First-principles data

crystal & system & functional & remark & result \\
\hline
low-density a-InGaZnO4 (ρ = 4.75 g/cm³) & O atom (neighbours Ga at 1.88 Å (which has 4 O), In at 2.04 Å (4 O), In at 2.19 Å (4 O); 3.09 Å from the defect) at an O vacancy (charge +2; the missing O was bonded to 1 In, 1 Ga and 1 Zn; nearest metals In at 2.4 Å, Zn at 2.5 Å, Ga at 3.0 Å, Ga at 3.4 Å and Zn at 3.8 Å) & HSE06 ΔSCF on r2SCAN geometries & not checked against measurements; a learned potential made the glass; includes a lasting rearrangement of the glass; without the cell's charged background, about 0.2 eV higher per unit of positive charge & core-level O 1s binding-energy shift (relative to its element's mean in the defect-free film) 0.57 eV \\
Cl-substituted TaSi2(10-12) (Si-terminated, one Si → Cl, site depth 0.4 Å) & off-site relaxation of Cl & r2SCAN+rVV10 on rescaled rev-vdW-DF2 geometries & the same calculation in rev-vdW-DF2 missed its lab check on pure metals & substitution energy (Cl taken from gaseous HCl minus ½ H2, Si returned to solid Si) -1.13 eV; segregation energy (from the like site 4.2 Å deep, negative if this site is favored) -4.61 eV \\
wurtzite-type GaN with scandium substituted on 8.33% of the cation sites & (0001) layer biaxially strained by -1%, one quasi-random Ga44Sc4N48 structure, one polar domain & LDA & the same calculation in r2SCAN+rVV10 missed its lab check & piezoelectric constant d33,f of a clamped film (along its normal) 2.23 pm/V \\
gas-phase dissociative electron attachment e⁻ + Hf(NMe2)2(OEt) → Hf(NMe2)2 + OEt⁻ & - & B2GP-PLYP-D3(BJ)//ωB97X-D3(BJ) & not checked against measurements & thermochemical threshold energy at 0 K 3.39 eV \\